First-principles data

## Ta5GeB2 [I4/mcm], (101) surface, ending in half a plane of Ta over Ta and B
r2SCAN results
scalar surface stress ½ Tr f (positive if tensile): 3.0 N/m

## CuDySb$_{2}$(100) surface [#129], terminated by CuDySb2 over CuDySb2
r2SCAN results
scalar surface stress ½ Tr f (positive if tensile): 1.0 N/m

## MgCs$_{3}$H$_{5}$(110) surface [#140], terminated by a half layer of Cs$_{2}$H$_{2}$ over Cs
r2SCAN results
scalar surface stress ½ Tr f (positive if tensile): 0.0 N/m

## V$_{3}$La$_{5}$O$_{7}$Se$_{6}$(001) surface [#59], terminated by Se over 2 La
r2SCAN results
scalar surface stress ½ Tr f (positive if tensile): 1.0 N/m

## Co$_{2}$CeSi$_{2}$(001) surface [#139], terminated by a half layer of Ce over Si
r2SCAN results
scalar surface stress ½ Tr f (positive if tensile): 0.8 N/m

## ordered GeTe$_{0.75}$S$_{0.25}$(10-1) surface [#13], terminated by Ge$_{4}$Te$_{3}$S over Ge$_{4}$Te$_{3}$S
r²SCAN+rVV10 results
scalar surface stress ½ Tr f (positive if tensile): -0.3 N/m

## LuMoO4Br [P-1], (01-1) surface, ending in O over Br and Lu
r2SCAN results
scalar surface stress ½ Tr f (positive if tensile): 0.3 N/m

## AuO(100) surface [#15], terminated by a half layer of Au over O
r2SCAN results
scalar surface stress ½ Tr f (positive if tensile): 1.4 N/m

## Ir$_{5}$TiMg$_{2}$B$_{2}$(110) surface [#127], terminated by a half layer of Ti over MgIr$_{2}$
r2SCAN results
scalar surface stress ½ Tr f (positive if tensile): 3.9 N/m

## U$_{2}$SbN$_{2}$(101) surface [#139], terminated by U over N
r2SCAN results
scalar surface stress ½ Tr f (positive if tensile): 0.8 N/m

## Pr$_{3}$NS$_{3}$(100) surface [#62], terminated by S over Pr
r2SCAN results
remark: 4f levels left out
scalar surface stress ½ Tr f (positive if tensile): 1.0 N/m

## K4OBr2 [I4/mmm], (110) surface, ending in half a plane of K over K2OBr2
r²SCAN+rVV10 results
scalar surface stress ½ Tr f (positive if tensile): 0.1 N/m

## LaCoAsN [P4/nmm], (100) surface, ending in LaCoAsN over LaCoAsN
r2SCAN results
scalar surface stress ½ Tr f (positive if tensile): -0.4 N/m

## Sn$_{3}$Sr$_{4}$O$_{10}$(102) surface [#139], terminated by SnO$_{2}$ over SrO, SrO, SnO$_{2}$ and SrO
r2SCAN results
scalar surface stress ½ Tr f (positive if tensile): 0.3 N/m

## Ti$_{13}$S$_{24}$(001) surface [#2], terminated by S (out of 4 S) over a half layer of Ti, 3 S (out of 4 S), 2 Ti, 4 S, 2 Ti, 4 S and 3 Ti
r2SCAN results
scalar surface stress ½ Tr f (positive if tensile): 0.1 N/m

## ZrCuSiAs [P4/nmm], (100) surface, ending in ZrCuSiAs over ZrCuSiAs
r2SCAN results
scalar surface stress ½ Tr f (positive if tensile): 1.3 N/m